NaCdP (P63/mmc) / PBEsol (remark: without LO-TO splitting) / highest Γ-point phonon frequency 287 cm^-1
orthorhombic Al₃GaPSb₃ (Amm2) / HSE06 / mean atomic volume 26.9 Å3/atom
tetragonal SrBe₂As₂ (I4/mmm) / PBEsol / mean atomic volume 18.0 Å3/atom
PtSSe (R-3m) / HSE06+D3(BJ) / mean atomic volume 18.8 Å3/atom
cubic Zr₃Zn (Pm-3m) / r2SCAN (remark: without LO-TO splitting) / highest Γ-point phonon frequency 185 cm^-1
tetragonal Y₃Zn₂In (P4/mmm) / r2SCAN / density of electronic states g(E) within roughly 0.4 eV on either side of the Fermi level 0.661 states/eV per atom
monoclinic InSbS₄ (C2/m) / r2SCAN / formation enthalpy -0.41 eV/atom
tetragonal BaAuPb₃ (I4mm) / MS0 / formation enthalpy -0.51 eV/atom
tetragonal CoCu₅ (P4/mmm), uniaxial strain ∥ [001]: +2.25% / PBEsol+SOC / net magnetization 0.28 μB per atom
tetragonal RbKNaTaSe₄ (I-4) / r2SCAN / volumetric mass density 3.881 g/cm³ / mean NN distance 2.719 Å / cell parameter a 7.897 Å / c 8.844 Å / average distance from Na to its 4 nearest neighbors 2.861 Å / average distance from K to its 4 nearest neighbors 3.208 Å
TaWTi2C4 (P3m1) / AM05 (remark: doubtful: it includes the strain energy of another functional's geometry) / formation enthalpy -0.19 eV/atom
orthorhombic KLaSn₂O₆ (Imm2) / LDA / lowest optical phonon frequency at Γ (imaginary shown as negative) -91.07 cm^-1